zinc-blende GaAs in F-43m, S on As's site next to a vacancy of Ga, charge 0, spin 1, about Cs symmetry, nucleus: As with 3 Ga at 2.44 to 2.46 Å, with the most spin, mean of 2 alike / r2SCAN on HSE06 geometries (remark: the ground state is unsure; the isotropic part lacks core polarization; in a test radical the isotropic part was over 25% off the all-electron value) / A_iso(⁷⁵As) 178 MHz / axial component T of the As-75 hyperfine tensor (A∥ = a_iso + 2T) 64.0 MHz